PBEsol gives Sn substituting for Pb in cotunnite (PbCl2) (Pnma) (1 in 8) a calculated width of the largest electronic gap close to E_F of 3.306 eV and a calculated E_LUMO − E_HOMO of 3.306 eV. In the lab, undoped PbCl2 (orthorhombic, Pnma) shows a band gap of 4.88 eV (298 K). HSE06 predicts that I incorporated on the S sublattice (I_{S}) in AlPS4 (I222, No. 23) (4.17% I) (remark: doubtful) has a calculated width of the largest electronic gap close to E_F of 1.357 eV and a M_tot per cell of 1 μB. BLYP+D3(BJ) predicts that ZnO (P42/mnm) (under +3% of biaxial strain in the (001) plane) has a calculated width of the largest electronic gap close to E_F of 0.921 eV and a calculated E_LUMO − E_HOMO of 0.921 eV. In the lab, unstrained ZnO (hexagonal) shows a band gap of 3.3 eV (298 K, direct, approximate). PBEsol gives I substituting for S in a sheet of HfSSe (25% I) a calculated width of the largest electronic gap close to E_F of 0.486 eV and a calculated E_LUMO − E_HOMO of 0.000 eV. PBE gives W3MoO12 (P4, No. 75) a calculated width of the largest electronic gap close to E_F of 0.441 eV and a calculated E_LUMO − E_HOMO of 0.441 eV. HSE03 predicts that ZnAl2O4 spinel has a calculated width of the largest electronic gap close to E_F of 5.700 eV and a calculated E_LUMO − E_HOMO of 5.700 eV. revPBE predicts that I incorporated on the Se sublattice (I_{Se}) in W2S3Se (P3m1, No. 156) (1 in 4) has a calculated width of the largest electronic gap close to E_F of 0.588 eV and a calculated E_LUMO − E_HOMO of 0.000 eV. LDA predicts that rock-salt AgI has a calculated width of the largest electronic gap close to E_F of 0.286 eV and a calculated E_LUMO − E_HOMO of 0.286 eV. When AgI (cubic) is measured, the band gap is 2.8 eV. HSE06 gives Ta incorporated on the Ti sublattice (Ta_{Ti}) in TiSi2O6 (C222, No. 21) (1 in 4) a calculated width of the largest electronic gap close to E_F of 3.714 eV, a calculated E_LUMO − E_HOMO of 2.250 eV, a M_tot per cell of 1 μB and a largest atomic spin magnetic moment of 0.264 μB. r²SCAN+D3(BJ)-ATM predicts that P incorporated on the O sublattice (P_{O}) (4-fold site) in HfTiZr2O8 (Fmm2, No. 42) (1 in 16) has a calculated width of the largest electronic gap close to E_F of 0.997 eV and a calculated E_LUMO − E_HOMO of 0.326 eV. r²SCAN gives Zn substituting for Li in LiCaP (P31m) (1 in 9) a calculated width of the largest electronic gap close to E_F of 1.669 eV and a calculated E_LUMO − E_HOMO of 0.000 eV. PBE predicts that Na2CO3 (P-1) has a calculated width of the largest electronic gap close to E_F of 3.861 eV and a calculated E_LUMO − E_HOMO of 3.861 eV.